Computed values

Formula & Symmetry & System & Functional & Remark & Result \\
\hline
tetragonal SrPt₂GaAl(1 0 0) surface & I-4m2 & film 8.4 angstroms in thickness & MACE-MPA-0 (machine-learned potential) & - & surface energy per unit area 0.9 J/m2 \\
monoclinic FeAs₄ & C2/m & S on the As site (next to 3 As and 1 Fe), sublattice concentration 1/24 & r²SCAN & - & cell length a 10.26 angstrom; lattice parameter b 3.763 angstrom; unit cell dimension c 4.953 angstrom; average nearest-neighbor distance at the 4-coordinate dopant site 2.447 angstrom; relative change in mean atomic volume -0.127 % \\
tetragonal Ni₆Sb & P4/mmm & Co on the Ni site (site 2 of 3), sublattice concentration 1/24 & GGA-PBEsol & - & near-Fermi-level density of states (DOS, window half-width ≈ 0.4 eV) 1.275 states/eV per atom; DOS spin polarization near EF -35.19 %; net spin magnetization integrated over the cell 9.135 Bohr magnetons; maximum local spin moment 1.841 Bohr magnetons \\
orthorhombic Ga₇P₃As₄ & Imm2 & Sn on the Ga site (site 4 of 7), sublattice concentration 1/14 & vdW-DF-C09 & doubtful: it includes the strain energy of another functional's geometry & energy of substitution 1.6 eV \\
CoTeMoO6 & P21212 & - & HSE06 & not the ground state & calculated energy band gap 3.3 eV \\
cubic TaMnFeSn & F-43m & - & r²SCAN & - & cell length a 6.093 angstrom; ρ 12.05 g/cc; average distance from each atom to its closest neighbor 2.638 angstrom; min. internuclear distance 2.638 angstrom \\
anatase HfO₂(1 1 0) surface & - & film 7.0 angstroms in thickness & PET-MAD-S 1.6 (machine-learned potential) & - & surface energy per unit area 2.0 J/m2 \\
BaGa5 & P6/mmm & - & rev-vdW-DF2 & doubtful: it includes the strain energy of another functional's geometry & enthalpy of formation -0.3 eV/atom \\
tetragonal RuNi₄Al₅ & P4/m & - & HSE06 & doubtful: it includes the strain energy of another functional's geometry & enthalpy of formation -0.8 eV/atom \\
orthorhombic MgRh₂In & Cmcm & - & GGA-PBEsol & - & enthalpy of formation -0.5 eV/atom \\
Rh4Al & I4/m & Sn substituting for Al, 25% Sn & WC & - & near-Fermi-level density of states (DOS, window half-width ≈ 0.4 eV) 0.996 states/eV per atom \\
HfGe2BiO8 & I-4m2 & (100) surface, 10.2 Å film & HSEsol & - & calculated energy band gap 0.0 eV \\
orthorhombic In₂BiSe₄ & Imma & Pb on the In site (6-fold site), sublattice concentration 1/8 & GGA-PBEsol & - & energy of substitution -0.1 eV \\
cubic ScNbRuRh & F-43m & neutral Sc antisite on the Ru site, 32-site supercell & HSE06 & - & near-Fermi-level density of states (DOS, window half-width ≈ 0.4 eV) 0.698 states/eV per atom \\
β-Al2TiO5 & Cmcm & Te substituting for Al, 1 in 12 & r²SCAN & - & maximum local spin moment 0.554 Bohr magnetons \\
LaMnSi & P4/nmm & (100) surface, 4.0 Å film & MACE-MPA-0 (machine-learned potential) & - & surface energy per unit area 1.2 J/m2 \\
monoclinic LiPoO₂Br(0 0 1) surface & P2₁/m & film 21.5 angstroms in thickness & HISS & - & ionization energy 6.9 eV \\
tetragonal Ta₂Mo₃ & I4/mmm & Re on the Mo site (14-fold site), sublattice concentration 1/15 & AM05 & - & near-Fermi-level density of states (DOS, window half-width ≈ 0.4 eV) 0.511 states/eV per atom \\
monoclinic TiNbCN(1 0 0) surface & C2/m & film 8.7 angstroms in thickness & HSE06 & - & work function φ 3.1 eV \\
Li4CuNCl2 & Immm & (100) surface, 3.6 Å film & r²SCAN & - & ionization energy 4.6 eV \\
orthorhombic La₃Zn₂Sn₂ & Immm & neutral native Sn interstitial, 35-atom cell, chemical potentials of the pure elements & GGA-PBEsol & doubtful: a label or description may not fit the structure that was computed & formation enthalpy -0.3 eV \\
hexagonal Cr₄GeC₂As & P-6m2 & P on the C site, sublattice concentration 1/8 & GGA-PBEsol & doubtful: the cells may be in different spin or electronic states, so their differences needn't come from the stated change & near-Fermi-level density of states (DOS, window half-width ≈ 0.4 eV) 0.921 states/eV per atom; DOS spin polarization near EF 7.77 %; net spin magnetization integrated over the cell 3.402 Bohr magnetons; maximum local spin moment 1.129 Bohr magnetons \\
YbPdZn & Pnma & (001) surface, 3.9 Å film & r²SCAN & - & calculated energy band gap 0.0 eV \\
tetragonal Au₅Cu & P4/mmm & - & HISS & - & near-Fermi-level density of states (DOS, window half-width ≈ 0.2 eV) 0.241 states/eV per atom \\